Simulation summary

crystal & case & functional & remark & ¹⁷O quadrupolar coupling constant C_Q [MHz] \\
\hline
amorphous InGaZnO4 (cooled at 270 K/ps) & O atom (bonded to 3 In and 1 Zn; 3.21 Å from the defect) at interstitial H (charge +1; as a hydroxyl; nearest metals In at 2.6 Å, In at 2.7 Å, In at 2.8 Å, Ga at 2.8 Å and Zn at 2.9 Å) & HSE06 on r2SCAN geometries & such values missed their lab check; a learned potential made the glass; includes a lasting rearrangement of the glass & 2.60 \\